Computed values

Compound; System; Theory; Remark; Result
clean (111) facet of Cu; "reaction [C4H9S]* + TiI4 → I* + [C4H9S]TiI3 at a full inhibitor layer of butanethiol (bound by BuSH → C4H9S* + ½ H2; 6.1 per nm²), 1.48 nm² supercell"; rev-vdW-DF2//r2SCAN+rVV10; not checked against measurements; reaction energy (from the separated reactants to the adsorbed products) -0.34 eV
α-cristobalite SiO₂(101) surface with a single-silanol density of 4.9 nm⁻²; reaction Ru(tmm)(CO)3 → Ru(tmm)(CO)2* + CO (Ru(tmm)(CO)3 = tricarbonyl(trimethylenemethane)ruthenium), 1.63 nm² supercell; ωB97M-V//r2SCAN+rVV10; not checked against measurements; "reaction energy (from the separated reactants to the adsorbed products) 0.64 eV; reaction energy (from the separated reactants to the separated products) 0.67 eV; desorption energy of the gaseous product 0.04 eV"